* MgYPd4Sn2 (R-3m), (10-10) surface, 4.0 Å film: HSE E_vac − E_F 3.46 eV
* L12 NbRu3 (Pm-3m), (311) surface plane, 7.0 Å slab: r²SCAN E_vac − E_F 4.26 eV
* Pd2NiF8 (C2/m), (100) surface, 8.9 Å film: GGA-PBEsol (remark: not the ground state; doubtful) E_vac − E_F 6.88 eV
* Sc3Pd2 (P4/mmm), (110) surface plane, 9.2 Å slab: HSE E_vac − E_F 3.36 eV
* Zr3S5Te, Sb substituting for S (site 1 of 2) in a sheet, 1 in 20: TASK E_vac − E_F 5.93 eV
* SrMg2Ag4 (I4/mmm), (100) surface plane, 3.6 Å slab: HSE E_vac − E_F 4.17 eV
* MoCu (P4/mmm), (110) surface plane, 9.1 Å slab: HSE E_vac − E_F 4.08 eV
* Hf4BiAsP2 (P-6m2), (11-20) surface plane, 3.7 Å slab: r²SCAN E_vac − E_F 4.54 eV
* Au5Sn4 (I4/m), (001) surface plane, 4.1 Å slab: HSE E_vac − E_F 4.28 eV
* TiPd7Cu4 (P-3m1), (10-10) surface plane, 11.1 Å slab: r2SCAN+SOC (remark: doubtful: the cell's symmetry or starting geometry may have kept it from a lower structure) E_vac − E_F 4.75 eV
* VW2Si6 (I4/mmm), (110) surface plane, 4.5 Å slab: r2SCAN+SOC E_vac − E_F 4.32 eV
* La3AgAl3Ge2 (P-62m), (10-10) surface plane, 18.9 Å slab: DFT-LDA E_vac − E_F 2.63 eV